First-principles data

The point defect Mg_Sc in C-type O₃Sc₂ (defect charge -1, at the Sc position coordinated by 6 oxygen atoms at 2.12 Å) was studied in DFT-r2SCAN (remark: such values missed their lab check, which had only other elements), where its initial-state EB(defective) − EB(pristine) for Sc 2p, averaged over 6 atoms 3.2 Å from the defect center equals -0.32 eV and its initial-state EB(defective) − EB(pristine) for Sc 2p, averaged over 3 atoms 3.7 Å from the defect center equals -0.26 eV.